r²SCAN+D3(BJ) predicts that tetragonal CuSn2O3 (space group P4mm, tetragonal) (+0.75% axial strain in the [110] direction) has an avg. transverse strain ε_T of -0.245 %. DFT (r2SCAN) gives tetragonal ordered TaW0.8Mo0.2 (space group P4/mmm, tetragonal) (-1.5% axial strain in the [110] direction) an avg. transverse strain ε_T of 0.581 %. DFT (r2SCAN) gives tetragonal Cu8Ga (space group I4/mmm, tetragonal) (+1% axial strain in the [001] direction) an avg. transverse strain ε_T of -0.416 %. hybrid DFT (HSE06) gives tetragonal CsBe4As3 (space group P4/mmm, tetragonal) (-3% axial strain in the [001] direction) an avg. transverse strain ε_T of 0.500 %.